Computed values

amorphous In-Ga-Zn oxide (In:Ga:Zn = 2:3:1), O atom (neighbours Ga at 1.94 Å (which has 4 O), Zn at 2.05 Å (4 O), In at 2.20 Å (6 O), In at 2.22 Å (5 O); 2.48 Å from the defect) at an O vacancy holding one H (charge -1; as H on metal; the missing O was bonded to 1 In and 2 Ga; nearest metals In at 1.8 Å, Ga at 1.8 Å, Ga at 2.4 Å, Zn at 2.8 Å and In at 2.9 Å) by LAK on r2SCAN geometries (remark: such values missed their lab check; a learned potential made the glass; metals trap two of the electrons, and in HSE06 such forms are almost never as stable as charge +1) -> quadrupole coupling C_Q of ¹⁷O 2.40 MHz, field-gradient asymmetry η 0.21